First-principles data

alpha-quartz SiO2 (P3221), V on Si's site
functional: the study of a defect (r²SCAN, against HSE06's band edges)
defect's formation energy in mid-gap, under the growth that favours it: 1.19 eV

Ba3Te2O9 (P63/mmc, no. 194), potassium replacing barium
functional: the study of a defect (r²SCAN, against HSE06's band edges, with one trapped carrier's self-interaction removed)
defect's formation energy in mid-gap, under the growth that favours it: 0.43 eV
defect's formation energy in mid-gap on its cheapest site, under the growth that favours it: 0.43 eV

CaZnSi3O8 (P-1, no. 2), fluorine interstitial defect
functional: the study of a defect (r²SCAN, against HSE06's band edges)
defect's formation energy in mid-gap, under the growth that favours it: 1.29 eV
interstitial's formation energy in mid-gap, from its element: -1.97 eV

CdBe4Te5 (I-4m2, no. 119), nitrogen replacing tellurium
functional: the study of a defect (r²SCAN+rVV10, against HSE06's band edges)
defect's formation energy in mid-gap, under the growth that favours it: 1.66 eV
defect's formation energy in mid-gap on its cheapest site, under the growth that favours it: 1.66 eV

orthorhombic LaYO3 (Pnma, no. 62), cobalt interstitial defect
functional: the study of a defect (r²SCAN, against HSE06's band edges)
defect's formation energy in mid-gap, under the growth that favours it: 3.23 eV
interstitial's formation energy in mid-gap, from its element: 3.23 eV

Bi2OSe2 (P4/nmm, no. 129), cobalt replacing bismuth
functional: the study of a defect (r²SCAN+rVV10, against HSE06's band edges)
defect's formation energy in mid-gap, under the growth that favours it: 1.13 eV

Pb2MgO5 (Cmcm), Li on Mg's site
functional: the study of a defect (r²SCAN, against HSE06's band edges)
defect's formation energy in mid-gap, under the growth that favours it: -0.01 eV
defect's formation energy in mid-gap on its cheapest site, under the growth that favours it: -0.01 eV

Mg3CdTe4 (P-43m, no. 215), lithium interstitial defect
functional: the study of a defect (r²SCAN+rVV10, against HSE06's band edges)
defect's formation energy in mid-gap, under the growth that favours it: 0.26 eV
interstitial's formation energy in mid-gap, from its element: -0.99 eV

Cu2In2Te3S (C2, no. 5), hydrogen interstitial defect
functional: the study of a defect (r²SCAN+rVV10, against HSE06's band edges)
defect's formation energy in mid-gap, under the growth that favours it: 1.73 eV

Sc3Ga5O12 (Ia-3d), Ca on Ga's site
functional: the study of a defect (r²SCAN, against HSE06's band edges, with one trapped carrier's self-interaction removed)
defect's formation energy in mid-gap, under the growth that favours it: 1.37 eV

Cu2SiTe2Se (Cmc21), interstitial Ni
functional: the study of a defect (r²SCAN, against HSE06's band edges)
defect's formation energy in mid-gap, under the growth that favours it: 1.40 eV
interstitial's formation energy in mid-gap, from its element: 0.75 eV

CuHg2AlSe4 (I-4, no. 82), iodine interstitial defect
functional: the study of a defect (r²SCAN, against HSE06's band edges)
defect's formation energy in mid-gap, under the growth that favours it: 2.76 eV
interstitial's formation energy in mid-gap, from its element: 1.70 eV